Simulation summary

formula & system & functional & remark & stable charge with the Fermi level at the VBM of Si0.75Ge0.25 [e] & stable charge with the Fermi level at the CBM of Si0.75Ge0.25 [e] \\
\hline
a Si vacancy with added H near the interface of SiO2 on Si0.75Ge0.25(001) strained to Si & 3.5 Å into the Si0.75Ge0.25 from interface 1 & r²SCAN & one site in one model; shallow levels aren't counted; a nearby site is lower; the defect moves or rebonds away from this site & 0.00 & -1 \\